First-principles data

1. AsFO₄Ti (C2/c): r2SCAN 46 component of the elastic stiffness tensor in Voigt notation -5.2 GPa
2. ZrCoSi2 (Immm): r2SCAN 11 component of the elastic stiffness tensor in Voigt notation 295 GPa, 12 component of the elastic stiffness tensor in Voigt notation 77.7 GPa, 13 component of the elastic stiffness tensor in Voigt notation 135 GPa, 22 component of the elastic stiffness tensor in Voigt notation 348 GPa, 23 component of the elastic stiffness tensor in Voigt notation 85.7 GPa, 33 component of the elastic stiffness tensor in Voigt notation 273 GPa
3. copper(II) chromate (CuCrO₄) (C2/c): r2SCAN 11 component of the elastic stiffness tensor in Voigt notation 75.9 GPa, 12 component of the elastic stiffness tensor in Voigt notation 15.5 GPa, 13 component of the elastic stiffness tensor in Voigt notation -4.5 GPa, 22 component of the elastic stiffness tensor in Voigt notation 12.4 GPa, 23 component of the elastic stiffness tensor in Voigt notation 10.0 GPa, 33 component of the elastic stiffness tensor in Voigt notation 63.2 GPa
4. C₆H₆CuN₅ (Pmmn): r²SCAN+rVV10 (remark: elastically unstable) 44 component of the elastic stiffness tensor in Voigt notation 7.5 GPa, 55 component of the elastic stiffness tensor in Voigt notation -1.1 GPa, 66 component of the elastic stiffness tensor in Voigt notation 1.6 GPa